{"formula": "InGaZnO4 (R3m) with V on 11.1% of the Ga sites (1.4×10²¹ cm⁻³)", "case": "crystal with Ga and Zn in separate layers, periodic array of neutral dopants, at the undoped r2SCAN lattice, site symmetry m, no spin-orbit coupling", "xc": "TASK on r2SCAN geometries", "remark": "not checked against measurements; another form is close in energy, and other methods may prefer it", "rms electron–impurity matrix element times supercell volume at momentum transfer 0.73 Å⁻¹, 1.51 eV from the band edge [eV Å³]": 62}
{"formula": "pristine β-Ga2O3(010)", "case": "surface O atom (bonded to H and 2 Ga; 0.1 Å below the adsorbate-free surface's top heavy atom) beside reacted H2S (split into SH (on Ga) and H (on O)), adsorbed at a surface density of 0.73 × 10¹⁴ per cm²", "xc": "HSE06 ΔSCF on r2SCAN+rVV10 geometries", "remark": "its lab check passed, but had no case like this; the surface is metastable, as it has a lower form; other products may be lower", "O 1s binding energy (referenced to the vacuum level of the adsorbate-free surface, calibrated to one measured line) [eV]": 538.50, "O 1s core-level shift with respect to the substrate line [eV]": 2.21}
{"formula": "aqueous cleavage of the Si-C bond of SiF3-C2H5 (a cluster model of a low-k film, as made or after a plasma) by acid hydrolysis with H3O⁺", "case": "microsolvated by 3 extra waters, 1 mol/L etchant, associative route", "xc": "ωB97M-V/C-PCM//B3LYP-D4", "remark": "this method missed its lab check; probably too high, as the hydronium must stay beside the bond", "Gibbs free energy barrier at 25 °C (largest rise from the reactants or any preceding minimum) [kJ mol⁻¹]": 196.3, "common logarithm of the transition-state theory (TST) rate per bond per second in 1 molar etchant at 25 °C": -21.6}
{"formula": "Ca/Zr co-substituted wurtzite GaN with cation-site fractions of 8.33% Ca and 8.33% Zr", "case": "+2% biaxially strained (0001) film, disorder represented by a single Ga40Ca4Zr4N48 SQS, concerted polarization flip through the flat-layered hexagonal structure", "xc": "PBEsol", "remark": "not checked against measurements", "activation barrier for ferroelectric switching [meV per formula unit]": 320.8, "energy of the switched state relative to the initial state, with the dopant sites unchanged [meV per formula unit]": 10.2, "P_s along c (ΔP/2) [μC/cm2]": 114.3}
{"formula": "OH-terminated α-cristobalite SiO2(101) bearing 4.9 single Si–OH groups per square nanometer", "case": "C atom (in a molecule with no bond to the surface; bonded to O and 2 C; one of 2 alike) of intact adsorbed 2,2,6,6-tetramethyl-3,5-heptanedione (enol), adsorbed at a surface density of 0.61 × 10¹⁴ per cm²", "xc": "r2SCAN ΔSCF on r2SCAN+rVV10 geometries", "remark": "not checked against measurements", "core-level C 1s binding-energy shift (relative to C bonded to O and 2 C in gaseous Hthd, a mean over 2 such atoms) [eV]": 0.45, "initial-state part of the C 1s shift (relative to C bonded to O and 2 C in gaseous Hthd, a mean over 2 such atoms) [eV]": 1.14, "final-state (screening) part of the C 1s shift (relative to C bonded to O and 2 C in gaseous Hthd, a mean over 2 such atoms) [eV]": -0.69}
{"formula": "initially bare Al(111), then modified (added O: 3.6 per nm²)", "case": "recoil ejection of AlO from the surface, kick along the outward normal to the group AlO as a whole with ligands that it shared with its neighbours, which has 6 Al-Al, 1 Al-O and 2 O-Al bonds to the surface and whose Al lies 0.61 Å below the highest atom, 0.83 nm² cell at 0 K, one trajectory after a recoil of 12.33 eV", "xc": "r2SCAN molecular dynamics", "outward normal displacement Δz of AlO at 7.28 fs [Å]": 0.530, "outward normal displacement Δz of AlO at 14.6 fs [Å]": 1.04, "outward normal displacement Δz of AlO at 22.01 fs [Å]": 1.51, "outward normal displacement Δz of AlO at 31.16 fs [Å]": 2.04, "outward normal displacement Δz of AlO at 40.97 fs [Å]": 2.54, "outward normal displacement Δz of AlO at 51.33 fs [Å]": 3.02}
{"formula": "wurtzite GaN", "sg": "P6_3mc", "case": "P on the N site neighboring a F interstitial defect, spin magnetic moments of 1 and 0 μB in charge states +2 and +1, respectively, metastable in charge state +1", "xc": "HISS + one-dimensional multiphonon theory with HSE06 coupling", "remark": "it has rearranged away from the named sites; one charge is never the lowest (negative U); depends on where the coupling is taken; such values missed their lab check badly, and real capture can be far faster", "σ_p(T = 300 K) for direct multiphonon capture of a hole at a defect of charge +1 [cm²]": 1.3e-22}
{"formula": "CoSi2", "sg": "Fm-3m", "case": "Ni randomly substituted for Co, 25.1 defects per 100 lattice sites, i.e. 75% of the Co sublattice", "xc": "r2SCAN on PBEsol geometries", "N(E_F) [states/(eV atom)]": 0.17}
{"formula": "TiN", "sg": "Fm-3m", "case": "ordered alloy with Co on 1 of 8 Ti sites, neutral Ti7CoN8 cell of symmetry Fm-3m, in tension along [100], other stresses relaxed", "xc": "r²SCAN", "μ_tot (per 16-atom cell, 12.5% tensile strain) [μ_B]": 2.32, "μ_tot (per 16-atom cell, 15% tensile strain) [μ_B]": 2.14, "μ_tot (per 16-atom cell, 17.5% tensile strain) [μ_B]": 1.93, "μ_tot (per 16-atom cell, 20% tensile strain) [μ_B]": 1.81}
{"formula": "gaseous CoCl2(SMe2)", "case": "name: dichloro(dimethyl sulfide)cobalt", "xc": "G0W0@ωB97X-D3(BJ)//ωB97X-D3(BJ)", "remark": "not checked against measurements", "vertical ionization energy from occupied level 25 (counted from the HOMO, degenerate levels as one) [eV]": 15.9, "vertical ionization energy from occupied level 26 (counted from the HOMO, degenerate levels as one) [eV]": 16.5, "vertical ionization energy from occupied level 27 (counted from the HOMO, degenerate levels as one) [eV]": 16.6, "vertical ionization energy from occupied level 28 (counted from the HOMO, degenerate levels as one) [eV]": 21.0, "vertical ionization energy from occupied level 29 (counted from the HOMO, degenerate levels as one) [eV]": 23.7, "vertical ionization energy from occupied level 30 (counted from the HOMO, degenerate levels as one) [eV]": 24.0}
{"formula": "AlH* → Al* + H* on Al-terminated Ni2Al3(10-11)", "xc": "optB88-vdW//rev-vdW-DF2", "remark": "this method puts whole depositions too far uphill", "ΔE_rxn (species adsorbed separately) [eV]": -0.22}
{"formula": "2H-phase MoS2 (P63/mmc) with 3.12% Re-for-Mo substitution (dopant concentration 5.8×10²⁰ cm⁻³)", "case": "bulk layered host at its undoped r2SCAN+rVV10 lattice constants, regularly spaced neutral dopants, without spin-orbit effects", "xc": "r2SCAN on r2SCAN+rVV10 geometries", "remark": "not checked against measurements", "conduction band edge shift ΔE_c on doping (lowest split level) [eV]": -0.049, "CB-edge spectral weight in the lowest split level [%]": 72, "ΔE of the second-lowest split CBM level (doped minus undoped) [eV]": -0.001, "Bloch spectral weight of the next-to-lowest level of the split CB edge [%]": 26}
{"formula": "adsorbate-free Cu (100) facet", "case": "Si atom (bonded to N and 3 C) of intact adsorbed SiMe3(NMe2), adsorbed at a surface density of 0.99 × 10¹⁴ per cm²", "xc": "RPBE ΔSCF on r2SCAN+rVV10 geometries", "remark": "its lab check passed, but had no case like this; the hole is probably overscreened in this small cell", "Si 2p3/2 core-level binding energy relative to E_F (calibrated against one experimental peak) [eV]": 101.22}
{"formula": "wurtzite AlN", "sg": "P6_3mc", "case": "Ca on the Al site neighboring Hf on the Al site, charge -1, spin 1/2, about C1 symmetry, nucleus: Al with 4 N at 1.87 to 1.90 Å, 5.33 Å from the atom with the most spin", "xc": "HSE06", "remark": "the isotropic part lacks core polarization", "²⁷Al principal hyperfine constant A_ii (smallest in magnitude) [MHz]": 29.1, "principal ²⁷Al hyperfine coupling of second-largest magnitude [MHz]": 29.1, "principal ²⁷Al hyperfine coupling of largest magnitude [MHz]": 32.8}
{"formula": "amorphous In-Ga oxide (In:Ga = 1:1)", "case": "Ga atom (neighbours O at 1.85, 1.91 and 1.93 Å; H at 1.57 Å; nearest metal Ga at 3.00 Å; 1.57 Å from the defect) at an O vacancy holding one H (charge +1; as H on metal; the missing O was bonded to 1 In and 2 Ga; nearest metals Ga at 1.9 Å, In at 2.3 Å, Ga at 2.8 Å, In at 3.5 Å and In at 3.6 Å)", "xc": "HSE06 ΔSCF on r2SCAN geometries", "remark": "not checked against measurements; a learned potential made the glass; without the cell's charged background, about 0.2 eV higher per unit of positive charge", "ΔBE(Ga 2p) relative to the Ga mean in the defect-free film [eV]": -0.28}
{"formula": "Si3N4", "sg": "P31c", "case": "α-Si3N4-type structure, sheared in the [-12-10] direction on (0001) planes, other five stress components relaxed", "xc": "r²SCAN", "remark": "the indices depend on the axes' setting, which may be turned 180° about c from the usual one", "shear-induced dilatation at 21% shear strain [%]": -1.3, "shear-induced dilatation at 24.5% shear strain [%]": -1.8, "shear-induced dilatation at 28% shear strain [%]": -2.5, "shear-induced dilatation at 29.8% shear strain [%]": -3.0, "shear-induced dilatation at 30.6% shear strain [%]": -3.3}